Calculated properties

DFT-r2SCAN predicts that rhombohedral Ba3Te2O9 (R-3c) has a vibrational Helmholtz energy A_vib at 50 K of 59 meV/atom, a vibrational Helmholtz energy A_vib at 100 K of 56 meV/atom, a vibrational Helmholtz energy A_vib at 200 K of 43 meV/atom, a vibrational Helmholtz energy A_vib at 298 K of 21 meV/atom, a vibrational Helmholtz energy A_vib at 600 K of -82 meV/atom and a vibrational Helmholtz energy A_vib at 1000 K of -274 meV/atom. r²SCAN+U gives Ga2V3O8 (C2/c) a vibrational Helmholtz energy A_vib at 50 K of 74 meV/atom, a vibrational Helmholtz energy A_vib at 100 K of 73 meV/atom, a vibrational Helmholtz energy A_vib at 200 K of 66 meV/atom, a vibrational Helmholtz energy A_vib at 298 K of 53 meV/atom, a vibrational Helmholtz energy A_vib at 600 K of -22 meV/atom and a vibrational Helmholtz energy A_vib at 1000 K of -177 meV/atom. r²SCAN+U gives tetragonal MnTaMoO6 (P4_2nm) a vibrational Helmholtz energy A_vib at 50 K of 66 meV/atom, a vibrational Helmholtz energy A_vib at 100 K of 65 meV/atom, a vibrational Helmholtz energy A_vib at 200 K of 56 meV/atom, a vibrational Helmholtz energy A_vib at 298 K of 40 meV/atom, a vibrational Helmholtz energy A_vib at 600 K of -46 meV/atom and a vibrational Helmholtz energy A_vib at 1000 K of -216 meV/atom. r²SCAN+rVV10 predicts that K2Cd(SeCN)4·2H2O (C2/c) has a vibrational Helmholtz energy A_vib at 50 K of 115 meV/atom, a vibrational Helmholtz energy A_vib at 100 K of 110 meV/atom, a vibrational Helmholtz energy A_vib at 200 K of 94 meV/atom, a vibrational Helmholtz energy A_vib at 298 K of 69 meV/atom, a vibrational Helmholtz energy A_vib at 600 K of -39 meV/atom and a vibrational Helmholtz energy A_vib at 1000 K of -231 meV/atom. r²SCAN+U gives orthorhombic MnGaAlO4 (Cmcm) a vibrational Helmholtz energy A_vib at 50 K of 74 meV/atom, a vibrational Helmholtz energy A_vib at 100 K of 72 meV/atom, a vibrational Helmholtz energy A_vib at 200 K of 65 meV/atom, a vibrational Helmholtz energy A_vib at 298 K of 50 meV/atom, a vibrational Helmholtz energy A_vib at 600 K of -29 meV/atom and a vibrational Helmholtz energy A_vib at 1000 K of -188 meV/atom. DFT-r2SCAN gives orthorhombic BBN (BaBi2Nb2O9) (Cmc2_1) a vibrational Helmholtz energy A_vib at 50 K of 57 meV/atom, a vibrational Helmholtz energy A_vib at 100 K of 55 meV/atom, a vibrational Helmholtz energy A_vib at 200 K of 42 meV/atom, a vibrational Helmholtz energy A_vib at 298 K of 21 meV/atom, a vibrational Helmholtz energy A_vib at 600 K of -80 meV/atom and a vibrational Helmholtz energy A_vib at 1000 K of -271 meV/atom. DFT-r2SCAN gives orthorhombic Pt2Al (Pnma) a vibrational Helmholtz energy A_vib at 50 K of 30 meV/atom, a vibrational Helmholtz energy A_vib at 100 K of 25 meV/atom, a vibrational Helmholtz energy A_vib at 200 K of 4 meV/atom, a vibrational Helmholtz energy A_vib at 298 K of -28 meV/atom, a vibrational Helmholtz energy A_vib at 600 K of -169 meV/atom and a vibrational Helmholtz energy A_vib at 1000 K of -415 meV/atom. r²SCAN+U predicts that hexagonal KMn(CO3)F (P-6c2) has a vibrational Helmholtz energy A_vib at 50 K of 80 meV/atom, a vibrational Helmholtz energy A_vib at 100 K of 78 meV/atom, a vibrational Helmholtz energy A_vib at 200 K of 65 meV/atom, a vibrational Helmholtz energy A_vib at 298 K of 44 meV/atom, a vibrational Helmholtz energy A_vib at 600 K of -53 meV/atom and a vibrational Helmholtz energy A_vib at 1000 K of -234 meV/atom. r²SCAN+U predicts that tetragonal Gd2W2O7 (I4_1/a) has a vibrational Helmholtz energy A_vib at 50 K of 60 meV/atom, a vibrational Helmholtz energy A_vib at 100 K of 58 meV/atom, a vibrational Helmholtz energy A_vib at 200 K of 47 meV/atom, a vibrational Helmholtz energy A_vib at 298 K of 28 meV/atom, a vibrational Helmholtz energy A_vib at 600 K of -67 meV/atom and a vibrational Helmholtz energy A_vib at 1000 K of -249 meV/atom. DFT-r2SCAN gives sodalite-type Li4Be3(PO4)3Br a vibrational Helmholtz energy A_vib at 50 K of 99 meV/atom, a vibrational Helmholtz energy A_vib at 100 K of 98 meV/atom, a vibrational Helmholtz energy A_vib at 200 K of 92 meV/atom, a vibrational Helmholtz energy A_vib at 298 K of 81 meV/atom, a vibrational Helmholtz energy A_vib at 600 K of 17 meV/atom and a vibrational Helmholtz energy A_vib at 1000 K of -117 meV/atom. DFT-r2SCAN predicts that monoclinic Ag2CdSiSe2S2 (C2) has a vibrational Helmholtz energy A_vib at 50 K of 31 meV/atom, a vibrational Helmholtz energy A_vib at 100 K of 24 meV/atom, a vibrational Helmholtz energy A_vib at 200 K of 0.0 meV/atom, a vibrational Helmholtz energy A_vib at 298 K of -35 meV/atom, a vibrational Helmholtz energy A_vib at 600 K of -185 meV/atom and a vibrational Helmholtz energy A_vib at 1000 K of -442 meV/atom. DFT-r2SCAN gives hexagonal Dy3CoGaSe7 (P6_3) a vibrational Helmholtz energy A_vib at 50 K of 24 meV/atom, a vibrational Helmholtz energy A_vib at 100 K of 18 meV/atom, a vibrational Helmholtz energy A_vib at 200 K of -6 meV/atom, a vibrational Helmholtz energy A_vib at 298 K of -41 meV/atom, a vibrational Helmholtz energy A_vib at 600 K of -194 meV/atom and a vibrational Helmholtz energy A_vib at 1000 K of -455 meV/atom. r²SCAN+U gives monoclinic NbVO4 (C2/m) a vibrational Helmholtz energy A_vib at 50 K of 71 meV/atom, a vibrational Helmholtz energy A_vib at 100 K of 71 meV/atom, a vibrational Helmholtz energy A_vib at 200 K of 63 meV/atom, a vibrational Helmholtz energy A_vib at 298 K of 49 meV/atom, a vibrational Helmholtz energy A_vib at 600 K of -29 meV/atom and a vibrational Helmholtz energy A_vib at 1000 K of -188 meV/atom. r²SCAN+rVV10 predicts that rhombohedral HfSnO3 (R-3) has a vibrational Helmholtz energy A_vib at 50 K of 58 meV/atom, a vibrational Helmholtz energy A_vib at 100 K of 55 meV/atom, a vibrational Helmholtz energy A_vib at 200 K of 43 meV/atom, a vibrational Helmholtz energy A_vib at 298 K of 22 meV/atom, a vibrational Helmholtz energy A_vib at 600 K of -78 meV/atom and a vibrational Helmholtz energy A_vib at 1000 K of -267 meV/atom. DFT-r2SCAN predicts that cubic HfSb (P2_13) has a vibrational Helmholtz energy A_vib at 50 K of 23 meV/atom, a vibrational Helmholtz energy A_vib at 100 K of 18 meV/atom, a vibrational Helmholtz energy A_vib at 200 K of -6 meV/atom, a vibrational Helmholtz energy A_vib at 298 K of -41 meV/atom, a vibrational Helmholtz energy A_vib at 600 K of -193 meV/atom and a vibrational Helmholtz energy A_vib at 1000 K of -454 meV/atom. r²SCAN+U predicts that Cs2NaMnF6 (C2/m) has a vibrational Helmholtz energy A_vib at 50 K of 39 meV/atom, a vibrational Helmholtz energy A_vib at 100 K of 35 meV/atom, a vibrational Helmholtz energy A_vib at 200 K of 17 meV/atom, a vibrational Helmholtz energy A_vib at 298 K of -11 meV/atom, a vibrational Helmholtz energy A_vib at 600 K of -139 meV/atom and a vibrational Helmholtz energy A_vib at 1000 K of -366 meV/atom. DFT-r2SCAN gives wurtzite-stannite Cu2HgGeS4 a vibrational Helmholtz energy A_vib at 50 K of 35 meV/atom, a vibrational Helmholtz energy A_vib at 100 K of 30 meV/atom, a vibrational Helmholtz energy A_vib at 200 K of 10 meV/atom, a vibrational Helmholtz energy A_vib at 298 K of -20 meV/atom, a vibrational Helmholtz energy A_vib at 600 K of -153 meV/atom and a vibrational Helmholtz energy A_vib at 1000 K of -390 meV/atom. DFT-r2SCAN predicts that monoclinic Na2Cu(NO3)4 (P2_1/c) has a vibrational Helmholtz energy A_vib at 50 K of 98 meV/atom, a vibrational Helmholtz energy A_vib at 100 K of 95 meV/atom, a vibrational Helmholtz energy A_vib at 200 K of 83 meV/atom, a vibrational Helmholtz energy A_vib at 298 K of 63 meV/atom, a vibrational Helmholtz energy A_vib at 600 K of -26 meV/atom and a vibrational Helmholtz energy A_vib at 1000 K of -194 meV/atom. r²SCAN+U predicts that monoclinic CaTiF5 (C2/c) has a vibrational Helmholtz energy A_vib at 50 K of 50 meV/atom, a vibrational Helmholtz energy A_vib at 100 K of 48 meV/atom, a vibrational Helmholtz energy A_vib at 200 K of 35 meV/atom, a vibrational Helmholtz energy A_vib at 298 K of 13 meV/atom, a vibrational Helmholtz energy A_vib at 600 K of -93 meV/atom and a vibrational Helmholtz energy A_vib at 1000 K of -290 meV/atom. DFT-r2SCAN gives ZnCr2Se4 (Fd-3m) a vibrational Helmholtz energy A_vib at 50 K of 33 meV/atom, a vibrational Helmholtz energy A_vib at 100 K of 30 meV/atom, a vibrational Helmholtz energy A_vib at 200 K of 12 meV/atom, a vibrational Helmholtz energy A_vib at 298 K of -15 meV/atom, a vibrational Helmholtz energy A_vib at 600 K of -144 meV/atom and a vibrational Helmholtz energy A_vib at 1000 K of -373 meV/atom. DFT-r2SCAN gives beta-LiAsSe2 a vibrational Helmholtz energy A_vib at 50 K of 27 meV/atom, a vibrational Helmholtz energy A_vib at 100 K of 22 meV/atom, a vibrational Helmholtz energy A_vib at 200 K of 0.0 meV/atom, a vibrational Helmholtz energy A_vib at 298 K of -34 meV/atom, a vibrational Helmholtz energy A_vib at 600 K of -179 meV/atom and a vibrational Helmholtz energy A_vib at 1000 K of -432 meV/atom. DFT-r2SCAN gives monoclinic BaZn(SeO3)2 (P2_1/c) a vibrational Helmholtz energy A_vib at 50 K of 60 meV/atom, a vibrational Helmholtz energy A_vib at 100 K of 57 meV/atom, a vibrational Helmholtz energy A_vib at 200 K of 42 meV/atom, a vibrational Helmholtz energy A_vib at 298 K of 18 meV/atom, a vibrational Helmholtz energy A_vib at 600 K of -89 meV/atom and a vibrational Helmholtz energy A_vib at 1000 K of -287 meV/atom. DFT-r2SCAN predicts that hexagonal DyNiP (P6_3/mmc) has a vibrational Helmholtz energy A_vib at 50 K of 36 meV/atom, a vibrational Helmholtz energy A_vib at 100 K of 32 meV/atom, a vibrational Helmholtz energy A_vib at 200 K of 15 meV/atom, a vibrational Helmholtz energy A_vib at 298 K of -12 meV/atom, a vibrational Helmholtz energy A_vib at 600 K of -139 meV/atom and a vibrational Helmholtz energy A_vib at 1000 K of -365 meV/atom. r²SCAN+U predicts that spinel zinc cobaltite has a vibrational Helmholtz energy A_vib at 50 K of 83 meV/atom, a vibrational Helmholtz energy A_vib at 100 K of 82 meV/atom, a vibrational Helmholtz energy A_vib at 200 K of 77 meV/atom, a vibrational Helmholtz energy A_vib at 298 K of 66 meV/atom, a vibrational Helmholtz energy A_vib at 600 K of 0.0 meV/atom and a vibrational Helmholtz energy A_vib at 1000 K of -141 meV/atom.